First-principles data

| Crystal | Space group | Theory | Theoretical band gap with SOC [eV] |
|---|---|---|---|
| intermetallic TaNiZn | Pmma, No. 51 | r2SCAN meta-GGA | 0.00 |
| Sn3Te2Se | C2/c, No. 15 | r2SCAN+rVV10 | 0.00 |
| Ca3AgSn2 | Pnma | r2SCAN meta-GGA | 0.00 |
| LaPd2Bi | P63/mmc | HSE06 hybrid DFT | 0.00 |